Compound, Space group, Method, Result
GaAl6Sb4As3, "R3m, rhombohedral", PBEsol, hole mass (harmonic mean over directions) 0.177 m_e
HfSnSSe3, "Cm, monoclinic", r2SCAN+rVV10, hole mass (harmonic mean over directions) 0.567 m_e
NaPt2S3, "R-3m, rhombohedral", PBEsol, hole mass (harmonic mean over directions) 1.252 m_e; shear modulus (Hill average) 16.92 GPa; Young's modulus (Hill average) 44.44 GPa; elastic constant C11 106.2 GPa; elastic constant C12 37.01 GPa
Na2Be2PAs, "P-6m2, hexagonal", r2SCAN, hole mass (harmonic mean over directions) 0.362 m_e